Computed values

[a learned potential, on a structure that it relaxed and DFT didn't] inverse spinel Zn2SnO4 in P4_122, partner: Pt(111), face: (0 0 1): adhesion work with the platinum (111) surface predicted by a machine-learned interatomic potential on its own optimized geometry, without DFT optimization = 1.22 J/m^2, wetting ratio with the platinum (111) surface predicted by a machine-learning force field on a geometry optimised by that force field and not by DFT = 0.28, specific interfacial energy with the (111) face of platinum from an ML force field (geometry optimised by the force field rather than DFT) = 2.36 J/m^2
[a learned potential, on a structure that it relaxed and DFT didn't] Ca1 Mn2 O6 Sr1 in P2_1/m, partner: Pt(111): adhesion work with the platinum (111) surface predicted by a machine-learned interatomic potential on its own optimized geometry, without DFT optimization = 1.50 J/m^2, wetting ratio with the platinum (111) surface predicted by a machine-learning force field on a geometry optimised by that force field and not by DFT = 0.34, specific interfacial energy with the (111) face of platinum from an ML force field (geometry optimised by the force field rather than DFT) = 1.94 J/m^2